Computed values

- Bi1 Cl2 N2 Sb1 (space group Cmmm), at 3 GPa: PBE distance from N to its farthest first-shell neighbor 2.275 Å, (V − V$_{0}$)/V$_{0}$ -3.931 %
- ordered Ga$_{0.5}$Al$_{0.5}$N (space group Pmn2$_{1}$), -3% biaxial strain in the (100) plane: PBEsol distance from N to its farthest first-shell neighbor 1.928 Å, perpendicular strain ε$_{⊥}$ along the (100) normal 2.256 %
- orthorhombic magnesium silicon nitride (space group Pna2$_{1}$), +2% uniaxial strain along [100]: PBE distance from N to its farthest first-shell neighbor 1.784 Å, avg. transverse strain ε$_{T}$ -0.500 %
- Ge1 N4 Si2 (space group Pm), at 15 GPa: PBEsol distance from N to its farthest first-shell neighbor 1.815 Å, (V − V$_{0}$)/V$_{0}$ -6.073 %
- YScInN3 (space group Imm2): PBEsol distance from N to its farthest first-shell neighbor 2.430 Å
- disilicon dinitride oxide (space group Cmc2$_{1}$), at 15 GPa: PBE distance from N to its farthest first-shell neighbor 1.709 Å, (V − V$_{0}$)/V$_{0}$ -12.71 %
- N3 Nb2 Ta1 (space group Amm2): PBEsol distance from N to its farthest first-shell neighbor 2.232 Å
- Ta3CN2 (space group Pmm2), -0.8% uniaxial strain along [100]: PBEsol distance from N to its farthest first-shell neighbor 2.173 Å, avg. transverse strain ε$_{T}$ 0.165 %
- CrFeCo2N4 (space group Cm), -0.5% biaxial strain in the (001) plane: r2SCAN distance from N to its farthest first-shell neighbor 1.882 Å, perpendicular strain ε$_{⊥}$ along the (001) normal 0.678 %
- Al1 Ga3 N2 P2 (space group Cmm2), +3.6% biaxial strain in the (001) plane: PBEsol distance from N to its farthest first-shell neighbor 2.083 Å, perpendicular strain ε$_{⊥}$ along the (001) normal -3.925 %
- ordered Ge$_{1.5}$Si$_{1.5}$N$_{4}$ (space group C2), -3% uniaxial strain along [001]: PBEsol distance from N to its farthest first-shell neighbor 1.871 Å, avg. transverse strain ε$_{T}$ 1.063 %
- B1 C2 N1 (space group P222$_{1}$), -1.6% biaxial strain in the (010) plane: PBEsol distance from N to its farthest first-shell neighbor 1.570 Å, perpendicular strain ε$_{⊥}$ along the (010) normal 0.519 %
- N5 Sc3 Y2 (space group C2/m), +3% biaxial strain in the (100) plane: r2SCAN distance from N to its farthest first-shell neighbor 2.467 Å, perpendicular strain ε$_{⊥}$ along the (100) normal -1.296 %
- Mo5 N8 Nb3 (space group Cm), -0.8% uniaxial strain along [100]: PBE distance from N to its farthest first-shell neighbor 2.224 Å, avg. transverse strain ε$_{T}$ 0.199 %
- TaNO (space group C2/m), -0.8% uniaxial strain along [001]: PBEsol distance from N to its farthest first-shell neighbor 2.187 Å, avg. transverse strain ε$_{T}$ 0.259 %
- In1 N8 Sc1 Y6 (space group C2/m), -1.2% uniaxial strain along [001]: LDA distance from N to its farthest first-shell neighbor 2.413 Å, avg. transverse strain ε$_{T}$ 0.286 %
- BN (space group Fmm2): rev-vdW-DF2 distance from N to its farthest first-shell neighbor 1.449 Å
- N5 V4 Zr1 (space group Immm): r2SCAN distance from N to its farthest first-shell neighbor 2.253 Å
- N2 O1 Ti1 Zr1 (space group Cm), at 5 GPa: PBEsol distance from N to its farthest first-shell neighbor 2.288 Å, (V − V$_{0}$)/V$_{0}$ -2.016 %
- VWN2 (space group Imm2), -2% uniaxial strain along [100]: r2SCAN distance from N to its farthest first-shell neighbor 2.136 Å, avg. transverse strain ε$_{T}$ 0.402 %
- ordered Hf$_{0.75}$Zr$_{0.25}$N (space group Cmmm), at 1.5 GPa: PBE distance from N to its farthest first-shell neighbor 2.304 Å, (V − V$_{0}$)/V$_{0}$ -0.560 %
- Mo1 N4 Ti4 V3 (space group Pmm2), +1.5% biaxial strain in the (010) plane: PBEsol distance from N to its farthest first-shell neighbor 2.082 Å, perpendicular strain ε$_{⊥}$ along the (010) normal -0.706 %
- N7 Ti4 V3 (space group C2/m), -1% uniaxial strain along [100]: r2SCAN distance from N to its farthest first-shell neighbor 2.196 Å, avg. transverse strain ε$_{T}$ 0.282 %
- YScAl2N4 (space group Pmm2), -1.5% uniaxial strain along [100]: PBEsol distance from N to its farthest first-shell neighbor 2.326 Å, avg. transverse strain ε$_{T}$ 0.298 %
- Al1 B1 Ga2 N4 (space group Cm), at 6 GPa: rVV10 distance from N to its farthest first-shell neighbor 1.828 Å, (V − V$_{0}$)/V$_{0}$ -15.42 %
- ordered Ge$_{1.5}$Sn$_{1.5}$N$_{4}$ (space group Pm), -1% uniaxial strain along [001]: PBE distance from N to its farthest first-shell neighbor 2.082 Å, avg. transverse strain ε$_{T}$ 0.284 %
- Ti3W2VN6 (space group Amm2), at 2 GPa: PBE distance from N to its farthest first-shell neighbor 2.179 Å, (V − V$_{0}$)/V$_{0}$ -0.646 %
- ordered Sc$_{0.5}$Al$_{0.5}$N (space group C2/m), -1.6% biaxial strain in the (010) plane: PBE distance from N to its farthest first-shell neighbor 2.243 Å, perpendicular strain ε$_{⊥}$ along the (010) normal 0.703 %
- ordered Sc$_{0.6}$Al$_{0.4}$N (space group Immm), +1% biaxial strain in the (001) plane: PBEsol distance from N to its farthest first-shell neighbor 2.247 Å, perpendicular strain ε$_{⊥}$ along the (001) normal -0.413 %
- N4 Nb1 Ta1 V2 (space group Pmm2), +3% biaxial strain in the (001) plane: PBEsol distance from N to its farthest first-shell neighbor 2.200 Å, perpendicular strain ε$_{⊥}$ along the (001) normal -1.581 %
- Ge2 Mg1 N4 Pb1 (space group Cm), at 8 GPa: PBE distance from N to its farthest first-shell neighbor 2.105 Å, (V − V$_{0}$)/V$_{0}$ -7.509 %
- B1 Ga1 N2 (space group Pmm2), at 4.5 GPa: r2SCAN+rVV10 distance from N to its farthest first-shell neighbor 1.548 Å, (V − V$_{0}$)/V$_{0}$ -7.936 %